First-principles data

| crystal | symmetry | method | result |
|---|---|---|---|
| MgHf2Pd3 | P-3m1, trigonal | r2SCAN | average Mg Bader charge 1.57 e; average Hf Bader charge 1.69 e; average Pd Bader charge -1.65 e |
| Mg3In2Sn4 | C2/m, monoclinic | r2SCAN | average Mg Bader charge 1.44 e; average In Bader charge -0.34 e; average Sn Bader charge -0.91 e |
| C12H10Cl2NNaO5 | P-1 | r2SCAN+rVV10 | average Na Bader charge 0.89 e; average C Bader charge 0.40 e; average O Bader charge -1.24 e; average N Bader charge -1.38 e; average H Bader charge 0.25 e; average Cl Bader charge -0.28 e |
| Li2AgReCl8 | P2/m, monoclinic | r2SCAN+rVV10 | average Li Bader charge 0.92 e; average Ag Bader charge 0.80 e; average Re Bader charge 1.88 e; average Cl Bader charge -0.56 e |
| vanadium(II) bromide | P-3m1, trigonal | r2SCAN+U+rVV10 | average V Bader charge 1.34 e; average Br Bader charge -0.67 e |
| Ni2GaO2(BO3) | Pbam, orthorhombic | r2SCAN+U | average Ni Bader charge 1.35 e; average Ga Bader charge 2.00 e; average B Bader charge 2.41 e; average O Bader charge -1.42 e |
| antiperovskite tetracobalt nitride | - | r2SCAN | average Co Bader charge 0.34 e; average N Bader charge -1.38 e |
| Ca4P2Se | Fd-3m, cubic | r2SCAN+rVV10 | average Ca Bader charge 1.45 e; average P Bader charge -2.11 e; average Se Bader charge -1.57 e |
| Li4Gd3Si4 | Immm, orthorhombic | r2SCAN | average Li Bader charge 0.83 e; average Gd Bader charge 1.46 e; average Si Bader charge -1.93 e |
| AgCu2SbS4 | I-42m, tetragonal | r2SCAN | average Ag Bader charge 0.43 e; average Cu Bader charge 0.57 e; average Sb Bader charge 1.49 e; average S Bader charge -0.76 e |
| C13H10BrNO2 | P-1, triclinic | r2SCAN+rVV10 | average C Bader charge 0.18 e; average H Bader charge 0.17 e; average O Bader charge -1.25 e; average N Bader charge -1.34 e; average Br Bader charge -0.10 e |
| Li2CaMoF8 | I-4, tetragonal | r2SCAN+U | average Li Bader charge 0.92 e; average Ca Bader charge 1.69 e; average Mo Bader charge 2.65 e; average F Bader charge -0.77 e |
| GdPd2Si | Pnma, orthorhombic | r2SCAN | average Gd Bader charge 1.62 e; average Pd Bader charge -0.83 e; average Si Bader charge 0.04 e |
| Sr2Pd4PtSb3 | P-4m2, tetragonal | r2SCAN | average Sr Bader charge 1.44 e; average Pd Bader charge -0.56 e; average Pt Bader charge -0.70 e; average Sb Bader charge 0.02 e |
| Y6InSi2Te3 | C2/m, monoclinic | r2SCAN+rVV10 | average Y Bader charge 1.69 e; average In Bader charge -1.67 e; average Si Bader charge -2.12 e; average Te Bader charge -1.41 e |
| KNb5O13 | Pbcm | r2SCAN | average K Bader charge 0.90 e; average Nb Bader charge 2.89 e; average O Bader charge -1.18 e |
| PbSnSe2 | P4/mmm, tetragonal | r2SCAN+rVV10 | average Pb Bader charge 0.94 e; average Sn Bader charge 0.91 e; average Se Bader charge -0.93 e |
| C12H18N2O2 | C2/c, monoclinic | r2SCAN+rVV10 | average C Bader charge 0.23 e; average H Bader charge 0.10 e; average O Bader charge -1.23 e; average N Bader charge -1.06 e |
| LaRuPO | P4/nmm, tetragonal | r2SCAN | average La Bader charge 2.01 e; average Ru Bader charge -0.12 e; average P Bader charge -0.55 e; average O Bader charge -1.34 e |
| TlScSe2 | P63/mmc | r2SCAN+rVV10 | average Tl Bader charge 0.57 e; average Sc Bader charge 1.80 e; average Se Bader charge -1.19 e |
| Sr2Pt6SiAs | R-3m | r2SCAN | average Sr Bader charge 1.49 e; average Pt Bader charge -0.78 e; average Si Bader charge 1.60 e; average As Bader charge 0.08 e |
| Tb(OH)2Cl | P21/m | r2SCAN | average Tb Bader charge 2.25 e; average O Bader charge -1.33 e; average H Bader charge 0.59 e; average Cl Bader charge -0.77 e |
| Sr4Au5Zn2 | P2/m, monoclinic | r2SCAN | average Sr Bader charge 1.42 e; average Au Bader charge -1.05 e; average Zn Bader charge -0.20 e |
| RbAm2SbS8 | Cm | r2SCAN+rVV10 | average Rb Bader charge 0.82 e; average Am Bader charge 1.80 e; average Sb Bader charge 1.28 e; average S Bader charge -0.71 e |